DFT results

Calculations on a Sb<sub>Sn</sub> center in trigonal SnPtSe<sub>4</sub> [P-3m1, no. 164] (1 of 4 replaced) with optB88-vdW yield a substitution energy E<sub>sub</sub> of 0.60 eV.
Calculations on a Cl<sub>Se</sub> center in chalcopyrite CuBSe<sub>2</sub> [I-42d, no. 122] (1 of 16 replaced) with GGA-PBEsol yield a substitution energy E<sub>sub</sub> of 0.84 eV.
Calculations on a Sb<sub>V</sub> center (next to 1 S and 5 Se) in monoclinic Mo<sub>2</sub>V<sub>2</sub>S<sub>5</sub>Se<sub>3</sub> [Pm, no. 6] (1 of 4 replaced) with r²SCAN+rVV10 yield a substitution energy E<sub>sub</sub> of 4.76 eV.
Calculations on Sr substituting for Ba in BaLa2ZnO5 [I4/mcm] (1 in 4) with PET-MAD-S 1.6 (machine-learned potential) yield a substitution energy E<sub>sub</sub> of 0.33 eV.
With GGA-PBEsol, we obtain for an I<sub>Te</sub> center in rhombohedral Y<sub>2</sub>TeS [R3m, no. 160] (1 of 13 replaced) a substitution energy E<sub>sub</sub> of 0.85 eV.
Calculations on an Al<sub>Sn</sub> center in monoclinic SnSe<sub>5</sub> [C2/m, no. 12] (1 of 6 replaced) with HSE06+D3(BJ) (remark: doubtful: it includes the strain energy of another functional's geometry) yield a substitution energy E<sub>sub</sub> of -0.58 eV.
Calculations on a Na<sub>K</sub> center in orthorhombic CsKMgPb [Ama2, no. 40] (1 of 8 replaced) with LDA (remark: doubtful: it includes the strain energy of another functional's geometry) yield a substitution energy E<sub>sub</sub> of 0.29 eV.
Calculations on an In<sub>Bi</sub> center in rhombohedral La<sub>3</sub>CoBi [R-3m, no. 166] (1 of 7 replaced) with HSE (remark: doubtful: it includes the strain energy of another functional's geometry) yield a substitution energy E<sub>sub</sub> of 0.86 eV.
Calculations on a Bi<sub>Ge</sub> center in tetragonal Ni<sub>5</sub>GeSi [P4/mmm, no. 123] (1 of 4 replaced) with optB88-vdW (remark: doubtful: it includes the strain energy of another functional's geometry) yield a substitution energy E<sub>sub</sub> of 2.07 eV.
Calculations on a Co<sub>Mn</sub> center in tetragonal MnN (1 of 16 replaced) with r²SCAN yield a substitution energy E<sub>sub</sub> of 1.56 eV.
Calculations on a Ge<sub>Si</sub> center (site 1 of 2) in tetragonal MgCdSi<sub>2</sub>P<sub>4</sub> [I-4, no. 82] (1 of 8 replaced) with GGA-PBEsol yield a substitution energy E<sub>sub</sub> of 0.48 eV.
With GGA-PBEsol, we obtain for a Se<sub>S</sub> center in tetragonal Ba<sub>2</sub>Ca<sub>2</sub>SbBiS [I4mm, no. 107] (1 of 5 replaced) a substitution energy E<sub>sub</sub> of 0.81 eV.
Calculations on an Au<sub>Ni</sub> center in tetragonal La<sub>2</sub>Ni<sub>2</sub>Ga [P4/mbm, no. 127] (1 of 12 replaced) with HSE yield a substitution energy E<sub>sub</sub> of -0.78 eV.
Calculations on a Sb<sub>Se</sub> center (site 2 of 3) in monoclinic Hg<sub>6</sub>SSe<sub>5</sub> [C2, no. 5] (1 of 15 replaced) with rVV10 (remark: doubtful) yield a substitution energy E<sub>sub</sub> of 1.03 eV.
Calculations on Sb substituting for Te (next to 3 Na, 1 Sr and 2 Th) in Na2SrThTe4 [P2/m] (1 in 16) with HSE yield a substitution energy E<sub>sub</sub> of 2.33 eV.
With HSE, we obtain for a F<sub>N</sub> center in orthorhombic Hf<sub>3</sub>Zr<sub>6</sub>N [Cmc2<sub>1</sub>, no. 36] (1 of 4 replaced) (remark: doubtful: it includes the strain energy of another functional's geometry) a substitution energy E<sub>sub</sub> of 0.13 eV.
With HSE, we obtain for a Si<sub>Pt</sub> center in fluorite-type PtAl<sub>2</sub> (1 of 8 replaced) (remark: doubtful: it includes the strain energy of another functional's geometry) a substitution energy E<sub>sub</sub> of 2.03 eV.
With r²SCAN, we obtain for Mo substituting for Ti (6-fold site) in Ti3AlN2 [P63/mmc] (1 in 24) a substitution energy E<sub>sub</sub> of 3.23 eV.
With PET-OMat-S (machine-learned potential), we obtain for Y substituting for Ta in TaCo2Al [Fm-3m] (1 in 8) a substitution energy E<sub>sub</sub> of 0.27 eV.
With r²SCAN, we obtain for a Zn<sub>Ni</sub> center in cubic Rh<sub>7</sub>Ni [Fm-3m, no. 225] (1 of 4 replaced) (remark: doubtful) a substitution energy E<sub>sub</sub> of -0.80 eV.
Calculations on Ge substituting for Ti (site 2 of 5) in HfTi5N4O6 [Cm] (1 in 15) with HSE yield a substitution energy E<sub>sub</sub> of 5.02 eV.
Calculations on Nb substituting for U (next to 2 Fe and 12 Si) in U3Fe2Si7 [P2/m] (1 in 6) with LDA (remark: doubtful: it includes the strain energy of another functional's geometry) yield a substitution energy E<sub>sub</sub> of 0.71 eV.
Calculations on an As<sub>P</sub> center in triclinic Ag<sub>2</sub>HPS<sub>4</sub> [P1, no. 1] (1 of 4 replaced) with r²SCAN+D3(BJ)-ATM yield a substitution energy E<sub>sub</sub> of 1.00 eV.
Calculations on Cl substituting for O in Ni3AuO [Pm-3m] (1 in 7) with r²SCAN (remark: doubtful) yield a substitution energy E<sub>sub</sub> of 2.88 eV.